Electrons in AgZn2GaSe4 (Pm) was studied in HSE06 + SOC, where its absolute Seebeck coefficient S(T = 300 K) at doping level N = 1e+18 cm⁻³ equals -241 uV/K, its absolute Seebeck coefficient S(T = 300 K) at doping level N = 1e+19 cm⁻³ equals -84 uV/K and its absolute Seebeck coefficient S(T = 300 K) at doping level N = 1e+20 cm⁻³ equals -25 uV/K.

Within r2SCAN + SOC, electrons in CuBeGaSe3 (Cm) is found to have an absolute Seebeck coefficient S(T = 300 K) at doping level N = 1e+18 cm⁻³ of -280 uV/K, an absolute Seebeck coefficient S(T = 300 K) at doping level N = 1e+19 cm⁻³ of -135 uV/K and an absolute Seebeck coefficient S(T = 300 K) at doping level N = 1e+20 cm⁻³ of -75 uV/K.

Within HSE06 + SOC, holes in rock-salt RbCl (Fm-3m) is found to have an absolute Seebeck coefficient S(T = 300 K) at doping level N = 1e+18 cm⁻³ of 740 uV/K, an absolute Seebeck coefficient S(T = 300 K) at doping level N = 1e+19 cm⁻³ of 542 uV/K, an absolute Seebeck coefficient S(T = 300 K) at doping level N = 1e+20 cm⁻³ of 348 uV/K and an absolute Seebeck coefficient S(T = 300 K) at doping level N = 1e+21 cm⁻³ of 179 uV/K.

Holes in ZnGe(PO4)2 (C2/m) was studied in HSE06 + SOC, where its absolute Seebeck coefficient S(T = 300 K) at doping level N = 1e+18 cm⁻³ equals 563 uV/K, its absolute Seebeck coefficient S(T = 300 K) at doping level N = 1e+19 cm⁻³ equals 366 uV/K, its absolute Seebeck coefficient S(T = 300 K) at doping level N = 1e+20 cm⁻³ equals 180 uV/K and its absolute Seebeck coefficient S(T = 300 K) at doping level N = 1e+21 cm⁻³ equals 55 uV/K.

Electrons in Bi3(TeO6)(BO3) (P63) was studied in r2SCAN + SOC, where its absolute Seebeck coefficient S(T = 300 K) at doping level N = 1e+18 cm⁻³ equals -512 uV/K, its absolute Seebeck coefficient S(T = 300 K) at doping level N = 1e+19 cm⁻³ equals -316 uV/K, its absolute Seebeck coefficient S(T = 300 K) at doping level N = 1e+20 cm⁻³ equals -137 uV/K and its absolute Seebeck coefficient S(T = 300 K) at doping level N = 1e+21 cm⁻³ equals -24 uV/K.

Holes in Hg(NH2)Cl (Pmma) was studied in HSE06 + SOC, where its absolute Seebeck coefficient S(T = 300 K) at doping level N = 1e+18 cm⁻³ equals 593 uV/K, its absolute Seebeck coefficient S(T = 300 K) at doping level N = 1e+19 cm⁻³ equals 397 uV/K, its absolute Seebeck coefficient S(T = 300 K) at doping level N = 1e+20 cm⁻³ equals 211 uV/K and its absolute Seebeck coefficient S(T = 300 K) at doping level N = 1e+21 cm⁻³ equals 68 uV/K.

Electrons in Tl2PtCl6 (Fm-3m) was studied in r2SCAN + SOC, where its absolute Seebeck coefficient S(T = 300 K) at doping level N = 1e+18 cm⁻³ equals -534 uV/K, its absolute Seebeck coefficient S(T = 300 K) at doping level N = 1e+19 cm⁻³ equals -338 uV/K, its absolute Seebeck coefficient S(T = 300 K) at doping level N = 1e+20 cm⁻³ equals -156 uV/K and its absolute Seebeck coefficient S(T = 300 K) at doping level N = 1e+21 cm⁻³ equals -43 uV/K.

Holes in Li5GaS4 (P2_1/m) was studied in r2SCAN + SOC, where its absolute Seebeck coefficient S(T = 300 K) at doping level N = 1e+18 cm⁻³ equals 525 uV/K, its absolute Seebeck coefficient S(T = 300 K) at doping level N = 1e+19 cm⁻³ equals 328 uV/K, its absolute Seebeck coefficient S(T = 300 K) at doping level N = 1e+20 cm⁻³ equals 146 uV/K and its absolute Seebeck coefficient S(T = 300 K) at doping level N = 1e+21 cm⁻³ equals 47 uV/K.

Holes in rock-salt ScAs was studied in HSE06 + SOC, where its absolute Seebeck coefficient S(T = 300 K) at doping level N = 1e+18 cm⁻³ equals -5 uV/K, its absolute Seebeck coefficient S(T = 300 K) at doping level N = 1e+19 cm⁻³ equals -5 uV/K, its absolute Seebeck coefficient S(T = 300 K) at doping level N = 1e+20 cm⁻³ equals -5 uV/K and its absolute Seebeck coefficient S(T = 300 K) at doping level N = 1e+21 cm⁻³ equals 0 uV/K.

Holes in SrTa4O11 (P6_322) was studied in r2SCAN + SOC, where its absolute Seebeck coefficient S(T = 300 K) at doping level N = 1e+18 cm⁻³ equals 578 uV/K, its absolute Seebeck coefficient S(T = 300 K) at doping level N = 1e+19 cm⁻³ equals 382 uV/K, its absolute Seebeck coefficient S(T = 300 K) at doping level N = 1e+20 cm⁻³ equals 211 uV/K and its absolute Seebeck coefficient S(T = 300 K) at doping level N = 1e+21 cm⁻³ equals 118 uV/K.

Electrons in Sr3TeSe2 (P-3m1) was studied in HSE06 + SOC, where its absolute Seebeck coefficient S(T = 300 K) at doping level N = 1e+18 cm⁻³ equals -484 uV/K, its absolute Seebeck coefficient S(T = 300 K) at doping level N = 1e+19 cm⁻³ equals -289 uV/K, its absolute Seebeck coefficient S(T = 300 K) at doping level N = 1e+20 cm⁻³ equals -116 uV/K and its absolute Seebeck coefficient S(T = 300 K) at doping level N = 1e+21 cm⁻³ equals -30 uV/K.

Electrons in ordered CuGa0.5Al0.5S2 (I-42m) was studied in HSE06 + SOC, where its absolute Seebeck coefficient S(T = 300 K) at doping level N = 1e+18 cm⁻³ equals -314 uV/K, its absolute Seebeck coefficient S(T = 300 K) at doping level N = 1e+19 cm⁻³ equals -137 uV/K and its absolute Seebeck coefficient S(T = 300 K) at doping level N = 1e+20 cm⁻³ equals -40 uV/K.

Electrons in NaBrO2·3H2O (P-1) was studied in r2SCAN + SOC, where its absolute Seebeck coefficient S(T = 300 K) at doping level N = 1e+18 cm⁻³ equals -646 uV/K, its absolute Seebeck coefficient S(T = 300 K) at doping level N = 1e+19 cm⁻³ equals -447 uV/K, its absolute Seebeck coefficient S(T = 300 K) at doping level N = 1e+20 cm⁻³ equals -250 uV/K and its absolute Seebeck coefficient S(T = 300 K) at doping level N = 1e+21 cm⁻³ equals -74 uV/K.

Within HSE06 + SOC, electrons in W2MoTe4Se2 (P3m1) is found to have an absolute Seebeck coefficient S(T = 300 K) at doping level N = 1e+18 cm⁻³ of -422 uV/K, an absolute Seebeck coefficient S(T = 300 K) at doping level N = 1e+19 cm⁻³ of -232 uV/K and an absolute Seebeck coefficient S(T = 300 K) at doping level N = 1e+20 cm⁻³ of -71 uV/K.

Holes in Ba2Ti4O9F2 (C2/m) was studied in r2SCAN + SOC (remark: The holes are so heavy that they may hop rather than move in bands, which the calculation assumes), where its absolute Seebeck coefficient S(T = 300 K) at doping level N = 1e+18 cm⁻³ equals 786 uV/K, its absolute Seebeck coefficient S(T = 300 K) at doping level N = 1e+19 cm⁻³ equals 588 uV/K, its absolute Seebeck coefficient S(T = 300 K) at doping level N = 1e+20 cm⁻³ equals 389 uV/K and its absolute Seebeck coefficient S(T = 300 K) at doping level N = 1e+21 cm⁻³ equals 190 uV/K.

Within r2SCAN + SOC, holes in matlockite-type SrClF (P4/nmm) (remark: The holes are so heavy that they may hop rather than move in bands, which the calculation assumes) is found to have an absolute Seebeck coefficient S(T = 300 K) at doping level N = 1e+18 cm⁻³ of 734 uV/K, an absolute Seebeck coefficient S(T = 300 K) at doping level N = 1e+19 cm⁻³ of 536 uV/K, an absolute Seebeck coefficient S(T = 300 K) at doping level N = 1e+20 cm⁻³ of 340 uV/K and an absolute Seebeck coefficient S(T = 300 K) at doping level N = 1e+21 cm⁻³ of 165 uV/K.

Within HSE06 + SOC, electrons in W2MoS6 (P3m1) is found to have an absolute Seebeck coefficient S(T = 300 K) at doping level N = 1e+18 cm⁻³ of -491 uV/K, an absolute Seebeck coefficient S(T = 300 K) at doping level N = 1e+19 cm⁻³ of -294 uV/K, an absolute Seebeck coefficient S(T = 300 K) at doping level N = 1e+20 cm⁻³ of -109 uV/K and an absolute Seebeck coefficient S(T = 300 K) at doping level N = 1e+21 cm⁻³ of -57 uV/K.

Within r2SCAN + SOC, holes in BaTeS3 (Pnma) is found to have an absolute Seebeck coefficient S(T = 300 K) at doping level N = 1e+18 cm⁻³ of 618 uV/K, an absolute Seebeck coefficient S(T = 300 K) at doping level N = 1e+19 cm⁻³ of 421 uV/K, an absolute Seebeck coefficient S(T = 300 K) at doping level N = 1e+20 cm⁻³ of 229 uV/K and an absolute Seebeck coefficient S(T = 300 K) at doping level N = 1e+21 cm⁻³ of 77 uV/K.

Holes in L12 ScAl3 (Pm-3m) was studied in r2SCAN + SOC (remark: The undoped crystal's own electrons and holes change the coefficient by 10 μV/K or more up to 10²¹ per cm³ at 300 K, up to 10²¹ at 600 K and up to 10²¹ at 900 K, and the second set's often at heavier doping and lower temperature too. Those values hang on the overlap, and on giving electrons and holes the same relaxation time. r2SCAN can close a real gap. HSE06 gives these bands no gap), where its absolute Seebeck coefficient S(T = 300 K) at doping level N = 1e+18 cm⁻³ equals 1 uV/K, its absolute Seebeck coefficient S(T = 300 K) at doping level N = 1e+19 cm⁻³ equals 1 uV/K, its absolute Seebeck coefficient S(T = 300 K) at doping level N = 1e+20 cm⁻³ equals 1 uV/K and its absolute Seebeck coefficient S(T = 300 K) at doping level N = 1e+21 cm⁻³ equals 1 uV/K.

Holes in Ba3CaSn2O6 (P-3m1) was studied in HSE06 + SOC, where its absolute Seebeck coefficient S(T = 300 K) at doping level N = 1e+18 cm⁻³ equals 462 uV/K, its absolute Seebeck coefficient S(T = 300 K) at doping level N = 1e+19 cm⁻³ equals 268 uV/K, its absolute Seebeck coefficient S(T = 300 K) at doping level N = 1e+20 cm⁻³ equals 103 uV/K and its absolute Seebeck coefficient S(T = 300 K) at doping level N = 1e+21 cm⁻³ equals 26 uV/K.

Holes in LaTaO4 (Pbca) was studied in HSE06 + SOC, where its absolute Seebeck coefficient S(T = 300 K) at doping level N = 1e+18 cm⁻³ equals 534 uV/K, its absolute Seebeck coefficient S(T = 300 K) at doping level N = 1e+19 cm⁻³ equals 342 uV/K, its absolute Seebeck coefficient S(T = 300 K) at doping level N = 1e+20 cm⁻³ equals 197 uV/K and its absolute Seebeck coefficient S(T = 300 K) at doping level N = 1e+21 cm⁻³ equals 110 uV/K.

Holes in K2CuTaSe4 (Fddd) was studied in r2SCAN + SOC, where its absolute Seebeck coefficient S(T = 300 K) at doping level N = 1e+18 cm⁻³ equals 654 uV/K, its absolute Seebeck coefficient S(T = 300 K) at doping level N = 1e+19 cm⁻³ equals 456 uV/K, its absolute Seebeck coefficient S(T = 300 K) at doping level N = 1e+20 cm⁻³ equals 260 uV/K and its absolute Seebeck coefficient S(T = 300 K) at doping level N = 1e+21 cm⁻³ equals 94 uV/K.

Within HSE06 + SOC, electrons in C7H7LaN2O8 (P-1) (remark: The electrons are so heavy that they may hop rather than move in bands, which the calculation assumes) is found to have an absolute Seebeck coefficient S(T = 300 K) at doping level N = 1e+18 cm⁻³ of -691 uV/K, an absolute Seebeck coefficient S(T = 300 K) at doping level N = 1e+19 cm⁻³ of -493 uV/K, an absolute Seebeck coefficient S(T = 300 K) at doping level N = 1e+20 cm⁻³ of -294 uV/K and an absolute Seebeck coefficient S(T = 300 K) at doping level N = 1e+21 cm⁻³ of -90 uV/K.

Electrons in SrYAgTe2S (Cmcm) was studied in r2SCAN + SOC (remark: The undoped crystal's own electrons and holes change the coefficient by 10 μV/K or more up to 10¹⁸ per cm³ at 900 K, and the second set's often at heavier doping and lower temperature too. Those values hang on the gap, and on giving electrons and holes the same relaxation time. r2SCAN usually makes a gap too narrow. HSE06 gives these bands a gap of 1.39 eV), where its absolute Seebeck coefficient S(T = 300 K) at doping level N = 1e+18 cm⁻³ equals -421 uV/K, its absolute Seebeck coefficient S(T = 300 K) at doping level N = 1e+19 cm⁻³ equals -229 uV/K, its absolute Seebeck coefficient S(T = 300 K) at doping level N = 1e+20 cm⁻³ equals -81 uV/K and its absolute Seebeck coefficient S(T = 300 K) at doping level N = 1e+21 cm⁻³ equals -27 uV/K.

Holes in CsNdTe2 (R-3m) was studied in r2SCAN + SOC, where its absolute Seebeck coefficient S(T = 300 K) at doping level N = 1e+18 cm⁻³ equals 405 uV/K, its absolute Seebeck coefficient S(T = 300 K) at doping level N = 1e+19 cm⁻³ equals 217 uV/K, its absolute Seebeck coefficient S(T = 300 K) at doping level N = 1e+20 cm⁻³ equals 82 uV/K and its absolute Seebeck coefficient S(T = 300 K) at doping level N = 1e+21 cm⁻³ equals 27 uV/K.

Electrons in Ba3SiO5 (P-43m) was studied in HSE06 + SOC, where its absolute Seebeck coefficient S(T = 300 K) at doping level N = 1e+18 cm⁻³ equals -383 uV/K, its absolute Seebeck coefficient S(T = 300 K) at doping level N = 1e+19 cm⁻³ equals -194 uV/K and its absolute Seebeck coefficient S(T = 300 K) at doping level N = 1e+20 cm⁻³ equals -58 uV/K.

Within r2SCAN + SOC, electrons in 51R-SiC (R3m) is found to have an absolute Seebeck coefficient S(T = 300 K) at doping level N = 1e+18 cm⁻³ of -460 uV/K, an absolute Seebeck coefficient S(T = 300 K) at doping level N = 1e+19 cm⁻³ of -262 uV/K, an absolute Seebeck coefficient S(T = 300 K) at doping level N = 1e+20 cm⁻³ of -76 uV/K and an absolute Seebeck coefficient S(T = 300 K) at doping level N = 1e+21 cm⁻³ of -40 uV/K.

Holes in LaAuO (P4/nmm) was studied in r2SCAN + SOC (remark: The undoped crystal's own electrons and holes change the coefficient by 10 μV/K or more up to 10¹⁹ per cm³ at 600 K and up to 10²⁰ at 900 K, and the second set's often at heavier doping and lower temperature too. Those values, of which some even have their sign reversed, hang on the gap, and on giving electrons and holes the same relaxation time. r2SCAN usually makes a gap too narrow. HSE06 gives these bands a gap of 0.34 eV), where its absolute Seebeck coefficient S(T = 300 K) at doping level N = 1e+18 cm⁻³ equals 511 uV/K, its absolute Seebeck coefficient S(T = 300 K) at doping level N = 1e+19 cm⁻³ equals 314 uV/K, its absolute Seebeck coefficient S(T = 300 K) at doping level N = 1e+20 cm⁻³ equals 132 uV/K and its absolute Seebeck coefficient S(T = 300 K) at doping level N = 1e+21 cm⁻³ equals 70 uV/K.

Within r2SCAN + SOC, electrons in Ca3Al3NbSi2O14 (P321) is found to have an absolute Seebeck coefficient S(T = 300 K) at doping level N = 1e+18 cm⁻³ of -736 uV/K, an absolute Seebeck coefficient S(T = 300 K) at doping level N = 1e+19 cm⁻³ of -537 uV/K, an absolute Seebeck coefficient S(T = 300 K) at doping level N = 1e+20 cm⁻³ of -339 uV/K and an absolute Seebeck coefficient S(T = 300 K) at doping level N = 1e+21 cm⁻³ of -146 uV/K.

Holes in Bi4Ti3O12 (Cc) was studied in HSE06 + SOC, where its absolute Seebeck coefficient S(T = 300 K) at doping level N = 1e+18 cm⁻³ equals 703 uV/K, its absolute Seebeck coefficient S(T = 300 K) at doping level N = 1e+19 cm⁻³ equals 505 uV/K, its absolute Seebeck coefficient S(T = 300 K) at doping level N = 1e+20 cm⁻³ equals 308 uV/K and its absolute Seebeck coefficient S(T = 300 K) at doping level N = 1e+21 cm⁻³ equals 120 uV/K.

Holes in Ag3SbS4 (I-42m) was studied in HSE06 + SOC, where its absolute Seebeck coefficient S(T = 300 K) at doping level N = 1e+18 cm⁻³ equals 612 uV/K, its absolute Seebeck coefficient S(T = 300 K) at doping level N = 1e+19 cm⁻³ equals 416 uV/K, its absolute Seebeck coefficient S(T = 300 K) at doping level N = 1e+20 cm⁻³ equals 233 uV/K and its absolute Seebeck coefficient S(T = 300 K) at doping level N = 1e+21 cm⁻³ equals 86 uV/K.

Within r2SCAN + SOC, electrons in TiS2 (R-3m) (remark: The undoped crystal's own electrons and holes change the coefficient by 10 μV/K or more up to 10¹⁹ per cm³ at 300 K, up to 10²⁰ at 600 K and up to 10²⁰ at 900 K, and the second set's often at heavier doping and lower temperature too. Those values, of which some even have their sign reversed, hang on the gap, and on giving electrons and holes the same relaxation time. r2SCAN usually makes a gap too narrow. HSE06 gives these bands a gap of 0.61 eV) is found to have an absolute Seebeck coefficient S(T = 300 K) at doping level N = 1e+18 cm⁻³ of 40 uV/K, an absolute Seebeck coefficient S(T = 300 K) at doping level N = 1e+19 cm⁻³ of -320 uV/K, an absolute Seebeck coefficient S(T = 300 K) at doping level N = 1e+20 cm⁻³ of -211 uV/K and an absolute Seebeck coefficient S(T = 300 K) at doping level N = 1e+21 cm⁻³ of -75 uV/K.